We ran r2SCAN ΔSCF on r2SCAN+rVV10 geometries on an F atom (in a molecule with no bond to the surface; bonded to H; accepting 2 H bonds from O, donating an H bond to O) of intact adsorbed HF on hydroxylated alpha-phase Al2O3 (0001) with 15.3 × 10¹⁴ bridging OH groups per cm² (coverage 0.73 per nm²) (remark: not checked against measurements) and found that its F 1s BE shift (reference: F attached to H in HF vapor) is -4.56 eV, its initial-state contribution to the F 1s core-level shift relative to F bonded to H in gas-phase HF is -2.11 eV and its final-state component ΔE_final of the F 1s shift from F bonded to H in HF gas is -2.45 eV.